amorphous Ta2O5 with 4.7 OH per nm², carrying the product of O-H* + Ru(cymene)(chd) → O-Ru(cymene)(chd·H)*, reaction Ru(cymene)(chd·H)* + H2 → RuH(cymene)* + chd·H2, 1.27 nm² cell | rev-vdW-DF2//r²SCAN+rVV10 (remark: not checked against measurements; one patch of a glass that a learned potential made; other bonds change too; the slab has a lower form) | reaction energy to the adsorbed products, relative to the separated reactants: 0.45 eV | E(separated products) − E(separated reactants): 0.46 eV | reaction energy for desorption of the gaseous product: 0.01 eV
clean copper (111) surface, reaction Ru(chd)(CO)3 → Ru(chd)(CO)2* + CO* (Ru(chd)(CO)3 = tricarbonyl(1,3-cyclohexadiene)ruthenium) at a full inhibitor layer of aniline (bound by aniline → C6H6N* + ½ H2; 5.4 per nm²), less one molecule per cell,, supercell area 1.48 nm², p_gas = 10 Pa | transition-state theory on optB88-vdW//r²SCAN+rVV10 (remark: not checked against measurements; from a constrained structure, not a true saddle; the final products' energy is unknown; with estimated vibrations) | log10 of the net turnover frequency in s⁻¹ at 150 °C, neglecting competing reactions: -28.5 | log10 of the net turnover frequency in s⁻¹ at 250 °C, neglecting competing reactions: -23.4 | log10 of the net turnover frequency in s⁻¹ at 350 °C, neglecting competing reactions: -19.9
methylated amorphous SiO2 (a model of SiOCH), with 2.8 Si-CH3 and 1.4 OH per nm², carrying the product of O-H* + Ru(EtCp)(NC4H4) → O-Ru(EtCp)* + pyrrole, reaction Ru(EtCp)* + H2 → RuH* + EtCpH, 1.45 nm² cell, gas at 10 Pa | transition-state theory on optB88-vdW//r²SCAN+rVV10 (remark: not checked against measurements; from a constrained structure, not a true saddle; one patch of a glass that a learned potential made; the adsorbed and transition states count from slightly different forms of the surface; the reference surface relaxed to a lower form; the slab may have a lower form; with estimated vibrations) | log10 of the net turnover frequency in s⁻¹ at 150 °C, neglecting competing reactions: -32.8 | log10 of the net turnover frequency in s⁻¹ at 250 °C, neglecting competing reactions: -24.9 | log10 of the net turnover frequency in s⁻¹ at 350 °C, neglecting competing reactions: -19.6 | log10 of the net turnover frequency in s⁻¹ at 450 °C, neglecting competing reactions: -15.8
amorphous HfO2 with 6.7 OH per nm², reaction [C6H4FN]H* + Hf(NMe2)4 → [C6H4FN]Hf(NMe2)3* + HNMe2 (Hf(NMe2)4 = tetrakis(dimethylamido)hafnium) at a full inhibitor layer of FC6H4NH2 (bound by FC6H4NH2 + OH* → C6H5NF* + H2O; 3.3 per nm²), less one molecule per cell,, 1.19 nm² cell | optB88-vdW//r²SCAN+rVV10 (remark: not checked against measurements; one patch of a glass that a learned potential made) | transition-state energy referenced to the reactants at infinite separation: -0.41 eV | activation barrier from the adsorbed state: 1.01 eV
bare Ru(10-10), reaction Ru(EtCp)2 → C14H17Ru* + H* (by C-H scission; Ru(EtCp)2 = bis(ethylcyclopentadienyl)ruthenium) at a full inhibitor layer of aniline (bound by aniline → C6H6N* + ½ H2; 3.3 per nm²), less one molecule per cell,, 0.92 nm² cell, gas at 10 Pa | transition-state theory on r²SCAN+rVV10 (remark: not checked against measurements; r2SCAN+rVV10's magnetism here may be an artefact; with estimated vibrations) | log10 of the backward rate constant (s⁻¹) at 250 °C: 7.1 | log10 of the reaction probability at 250 °C: 0.0
clean molybdenum (110) surface, tris(tert-butoxy)(hydroxy)silane adsorbed on a full inhibitor layer of aniline (bound by aniline → C6H6N* + ½ H2; 2.6 per nm²), 1.54 nm² surface unit cell | r²SCAN+rVV10 | closest O···H contact, O of the molecule to H of an inhibitor: 2.18 Å | h(Si) of the precursor above the uppermost heavy atom of the unperturbed layer: 3.9 Å | adsorbate net charge from Bader analysis: -0.02 e
bare CoSi2(111), ending in a Si-Co-Si trilayer, reaction MoF6 → MoF5* + F*, 1.10 nm² cell, gas at 10 Pa | transition-state theory on rev-vdW-DF2//r²SCAN+rVV10 (remark: this method missed its lab check on sticking probabilities; a higher saddle may lie on the way; a lower path may exist; a structure isn't fully relaxed; includes a rearrangement of the surface; other bonds change too; the adsorbed molecule has a nearly broken bond; the product can fall back, so it assumes a further step that takes 1 s; the saddle covers only part of the step; the saddle may be that of another motion) | log10 of the net turnover frequency in s⁻¹ at 150 °C, neglecting competing reactions: 4.2 | log10 of the net turnover frequency in s⁻¹ at 250 °C, neglecting competing reactions: 4.2 | log10 of the net turnover frequency in s⁻¹ at 350 °C, neglecting competing reactions: 4.1 | log10 of the net turnover frequency in s⁻¹ at 450 °C, neglecting competing reactions: 3.2
amorphous Al2O3 with 7.2 OH per nm², reaction O-H* + MoO2(acac)2 → O-MoO2(acac)* + Hacac (MoO2(acac)2 = bis(acetylacetonato)dioxomolybdenum) at a full inhibitor layer of acetic acid (bound by AcOH + OH* → C2H3O2* + H2O; 5.4 per nm²), less one molecule per cell,, 1.11 nm² cell, gas at 10 Pa | transition-state theory on r²SCAN+rVV10 (remark: not checked against measurements; one patch of a glass that a learned potential made; the inhibitors move aside, over an unknown barrier; the reference layer relaxed to a lower form; the slab has a lower form; with estimated vibrations) | Arrhenius activation energy of the reaction from the adsorbed state at 250 °C: 2.49 eV | log10 of the first-order pre-exponential factor for reaction of the adsorbed species in s⁻¹ at 250 °C: 10.1 | lg(k/s⁻¹) for the reaction starting from the adsorbed state, 250 °C: -13.9 | log10 of the backward rate constant (s⁻¹) at 250 °C: 8.8 | log10 of the reaction probability at 250 °C: -21.9
O-precovered W(110) (θ = 0.5 ML, threefold hollows, 2×1 structure), reaction Ru(EtCp)2 → C14H17Ru* + H* (by C-H scission, on the surface's metal atoms; Ru(EtCp)2 = bis(ethylcyclopentadienyl)ruthenium), supercell area 1.13 nm², p_gas = 10 Pa | transition-state theory on rev-vdW-DF2//r²SCAN+rVV10 (remark: this method missed its lab check on sticking probabilities) | Arrhenius activation energy of the reaction from the adsorbed state at 250 °C: 0.47 eV | lg(k/s⁻¹) for the reaction starting from the adsorbed state, 250 °C: 7.9 | log10 of the backward rate constant (s⁻¹) at 250 °C: 4.9 | log10 of the reaction probability at 250 °C: -2.0
Cu2O(100) with 5.6 bridging OH per nm² (a model of copper's native oxide), carrying the product of O-H* + Mo(MeCp)(CO)2(NO) → O-Mo(CO)2(NO)* + MeCpH, reaction Mo(CO)2(NO)* + H2 → MoH(CO)2(NO)* + H* (with that H on an atom that held the fragment), 1.43 nm² surface unit cell | r²SCAN+rVV10 | length of the new H-O bond in the product: 0.97 Å | length of the new Mo-H bond in the product: 1.93 Å
Si(100)-(2×1), with one OH and one H on each dimer, and every OH on the same side of the row, tetrakis(dimethylamido)hafnium adsorbed on a full inhibitor layer of (dimethylamino)trimethylsilane (bound by SiMe3(NMe2) + H* → SiC3H9* + C2H7N; 3.4 per nm²), 1.18 nm² cell | r²SCAN+rVV10 (remark: not checked against measurements) | molecular adsorption energy (negative if bound): -0.58 eV
amorphous Si3N4 with 4.3 × 10¹⁴ F/cm² and 4.3 × 10¹⁴ NH/cm², tetrakis(tert-butoxo)hafnium adsorbed, supercell area 1.16 nm², p_gas = 10 Pa | transition-state theory on ωB97M-V//r²SCAN+rVV10 (remark: not checked against measurements; crowded by its periodic images; one patch of a glass that a learned potential made; the slab has a lower form) | lg θ_eq for molecular adsorption at 250 °C, with no reactions considered: -4.1
amorphous MoO3 with 4.1 OH/nm² (model of the native oxide on Mo), reaction Ru(cymene)(chd) → Ru(cymene)* + chd (Ru(cymene)(chd) = (1,3-cyclohexadiene)(p-cymene)ruthenium), 1.46 nm² surface unit cell | HSE06-D3(BJ)//r²SCAN+rVV10 (remark: not checked against measurements; one patch of a glass that a learned potential made) | E(separated products) − E(separated reactants): -0.34 eV
TiN (100), bare, reaction [C8H17O3P]H* + MoCl5 → [C8H17O3P]MoCl4* + HCl at a full inhibitor layer of octylphosphonic acid (bound by OctPO3H2 → PC8H18O3* + ½ H2; 5.0 per nm²), less one molecule per cell,, 1.78 nm² surface unit cell | optB88-vdW//r²SCAN+rVV10 (remark: not checked against measurements) | reaction energy to the adsorbed products, relative to the separated reactants: -0.62 eV
NiAl (110), bare, reaction [C4H9S]* + MoCl5 → Cl* + [C4H9S]MoCl4 at a full inhibitor layer of butanethiol (bound by BuSH → C4H9S* + ½ H2; 6.5 per nm²), less one molecule per cell,, supercell area 0.92 nm², p_gas = 10 Pa | transition-state theory on r²SCAN+rVV10 (remark: not checked against measurements; a lower path may exist; each molecule is taken to wait as the bound ion; from a constrained structure, not a true saddle; the adsorbed precursor is ionized, so this holds only at about one per cell; the reference layer relaxed to a lower form; the top may be a constrained point on the way into the layer; with estimated vibrations) | log10 of the net turnover frequency in s⁻¹ at 250 °C, neglecting competing reactions: -0.6 | log10 of the net turnover frequency in s⁻¹ at 400 °C, neglecting competing reactions: 0.9 | log10 of the net turnover frequency in s⁻¹ at 550 °C, neglecting competing reactions: 0.6
uncovered cubic TaN(100) in a distorted form, reaction hexyne → C6H9* + H* (by C-H scission, on the surface's metal atoms; hexyne = 3-hexyne), supercell area 1.54 nm², p_gas = 10 Pa | transition-state theory on r²SCAN+rVV10 (remark: this method missed its lab check on sticking probabilities; a structure isn't fully relaxed; assumes that the H is carried off; the ideal slab's distortion is peculiar to this cell) | log10 of the net turnover frequency in s⁻¹ at 150 °C, neglecting competing reactions: 0.3 | log10 of the net turnover frequency in s⁻¹ at 250 °C, neglecting competing reactions: 2.5 | log10 of the net turnover frequency in s⁻¹ at 350 °C, neglecting competing reactions: 3.9 | log10 of the net turnover frequency in s⁻¹ at 450 °C, neglecting competing reactions: 4.3
hydroxylated monoclinic ZrO2(-111), with 4.5 bridging OH per nm², reaction Zr(NMe2)4 → Zr(NMe2)3* + NMe2* (Zr(NMe2)4 = tetrakis(dimethylamido)zirconium) at a full inhibitor layer of aniline (bound by aniline + OH* → C6H6N* + H2O; 2.3 per nm²), less one molecule per cell,, 1.33 nm² cell | r²SCAN+rVV10 | Bader charge on the reacting O atom in the transition state: -1.32 e | Bader charge on the reacting N atom in the transition state: -1.24 e
unpassivated (010)-oriented NiSi (Pnma axes, with b the smallest lattice constant), reaction RuCp2 → Ru(C5H5)* + C5H5* (RuCp2 = bis(cyclopentadienyl)ruthenium), 1.13 nm² surface unit cell | r²SCAN+rVV10 (remark: this method missed its lab check on barriers; a higher saddle may lie on the way; a structure isn't fully relaxed; crowded by its periodic images; the adsorbed molecule has a nearly broken bond; the path was followed in a higher electronic state; the slab has a lower form) | activation barrier from the adsorbed state: 1.50 eV
Si0.5Ge0.5(100) whose mixed Si-Ge dimers bear OH on Si and H on Ge, on alternating sides of the row, reaction MoO2Cl2 → MoOCl2(H)* + O* (in which the surface's Si-Ge bond parts, with what it took from the surface in brackets, with further changes of bonds), supercell area 1.22 nm², p_gas = 10 Pa | transition-state theory on optB88-vdW//r²SCAN+rVV10 (remark: r2SCAN+rVV10 missed its lab check on sticking probabilities; a lower, reacted state exists; one random arrangement of the alloy; with estimated vibrations) | lg(k/s⁻¹) for the reaction starting from the adsorbed state, 250 °C: 4.6
fully OH-covered 4H-SiC(0001) with one OH on each top Si site, tetrakis(tert-butoxo)hafnium adsorbed, 1.80 nm² surface unit cell | r²SCAN+rVV10 (remark: not checked against measurements; on the hexagonally stacked one of this polytype's two terraces) | molecular adsorption energy (negative if bound): -0.88 eV